Q: What does HSE06 give for a (010)-oriented GaInS2Se surface (No. 8) (film thickness 5.7 Å)?
A: The theoretical smallest direct gap is 2.762 eV.

Q: What does HSE06 give for an Al_{Si} center (9-fold site) in zirconium silicide (Zr5Si3) (No. 69) (substitution level 1/12)?
A: The energy of substitution is 1.5 eV.

Q: What does r²SCAN give for the (001) facet of CaNiIn2 intermetallic (No. 63) (film thickness 11.3 Å)?
A: The average nearest-neighbor distance is 2.698 angstrom, the height difference between the highest and lowest nuclei in the film is 10.43 angstrom and the min. internuclear distance is 2.614 angstrom.

Task: estimate the WC+SOC result for the (11-20) facet of hafnium telluride (HfTe) (No. 187) (film thickness 5.5 Å).
Answer: workfunction 3.8 eV

Q: What does r²SCAN give for a neutral O vacancy in Sr2Bi2O2Te3 (C2/m) (27-atom cell)?
A: The maximum change in position of a host atom is 0.315 angstrom.

Task: estimate the optPBE-vdW result for the (001) facet of scandium iridium oxide (ScIrO4) (No. 14) (film thickness 10.5 Å).
Answer: workfunction 5.8 eV

Q: What does GAM give for a neutral Li_{i} center in Ge5Si2C (No. 8) (32-atom host supercell, chemical potentials taken from the elemental phases) (remark: doubtful: it includes the strain energy of another functional's geometry)?
A: The E_f is 0.9 eV.

Task: estimate the HSE06 result for a Tl_{Cd} center in ordered CdSnP0.5As1.5 (No. 5) (substitution level 1/8).
Answer: theoretical energy separation between the highest filled and lowest empty states 0.000 eV

Q: What does rVV10 give for an As_{S} center (site 4 of 5) in ordered ZrSnS2.5Se1.5 (No. 156) (substitution level 1/20) (remark: doubtful: the moment doesn't fit the electron count, so bands are partly filled on this k-mesh)?
A: The net μ_spin per cell is 0.627 Bohr magnetons and the maximum site-projected spin moment is 0.173 Bohr magnetons.

Q: What does PBEsol give for a Ga_{Pb} center in tetragonal TiPbO3 (No. 99) (Ga doping level: 25%) (remark: doubtful: two programs disagree under PBEsol)?
A: The maximum site-projected spin moment is 0.363 Bohr magnetons.

Task: estimate the HSE12s result for a slab model of the (0001) surface of VSn2 intermetallic (≈7 Å thick, Sn → Pb substitution at the outermost Sn sites).
Answer: magnetic moment per atom 1.1 μB per atom

Q: What does r²SCAN give for ordered BeSe0.5Te0.5 (No. 122)?
A: The lowest photon energy hν with α ≥ 10 μm⁻¹ is 4.450 eV, the R(589 nm) is 20.88 %, the n at 589 nm is 2.683, the optical extinction coefficient at a wavelength of 589 nm is 0.000, the n at 193 nm is 2.603 and the optical extinction coefficient at a wavelength of 193 nm is 2.885.